Formula	Symmetry	System	Functional	Remark	Result
LaZn	Pm-3m	-	LDA	-	mean density of states in a window of roughly ±0.2 eV centred on EF 0.980 states/eV per atom; average vF 4.504 10⁵ m/s
CaCuO2	Cmmm	-	OFR2	-	mean density of states in a window of roughly ±0.2 eV centred on EF 0.271 states/eV per atom
Nb6Al2C	Immm	on the lattice of V6Al2C	PBEsol	-	mean density of states in a window of roughly ±0.2 eV centred on EF 0.581 states/eV per atom
WPtNi2Al4	R3m	+2.25% uniaxial deformation along [11-20]	r²SCAN	-	mean density of states in a window of roughly ±0.2 eV centred on EF 0.529 states/eV per atom; energy difference ΔE with respect to the unstrained lattice 3.431 meV atom⁻¹; uniaxial stress σ (positive in tension) 3.739 GPa
TaTi2S2Se4	Cm	-	PBEsol	-	mean density of states in a window of roughly ±0.2 eV centred on EF 0.442 states/eV per atom
YCoIr4	Cmmm	10 GPa	PBEsol	-	mean density of states in a window of roughly ±0.2 eV centred on EF 1.272 states/eV per atom
Ga5N2PSb2	R3m	fixed Ga5N2PAs2 cell	r²SCAN	-	mean density of states in a window of roughly ±0.2 eV centred on EF 0.151 states/eV per atom
YAu2Al	Fm-3m	-	r²SCAN	-	mean density of states in a window of roughly ±0.2 eV centred on EF 0.401 states/eV per atom; elastic constant C11 134.5 GPa; elastic constant C12 98.53 GPa; elastic constant C44 -16.75 GPa
Hf2IrAl5	C2/m	-	r²SCAN	-	mean density of states in a window of roughly ±0.2 eV centred on EF 0.400 states/eV per atom
Ni2Ge	P4/nmm	+2% biaxial strain parallel to (001)	MS0	doubtful: the average over energy may be far from the value at the Fermi level itself, and can even change the other way	mean density of states in a window of roughly ±0.2 eV centred on EF 0.284 states/eV per atom
LiNbPt2	P4/mmm	+2% biaxial strain parallel to (001)	WC	-	mean density of states in a window of roughly ±0.2 eV centred on EF 0.623 states/eV per atom; average vF 5.188 10⁵ m/s
MnP2Se2	P-3m1	-	rev-vdW-DF2	-	mean density of states in a window of roughly ±0.2 eV centred on EF 0.593 states/eV per atom; highest spin magnetic moment among all atomic sites 2.152 μ_B; MAE per atom (> 0 for easy axis) -0.098 meV atom⁻¹; K_MCA (> 0 for an easy axis) -0.801 MJ/m³; orbital moment of the most magnetic element 0.020 μ_B